Task: estimate the DFT (PBEsol) result for Na2LiAsSe4 (I-4).
Answer: formation energy -0.7 eV/atom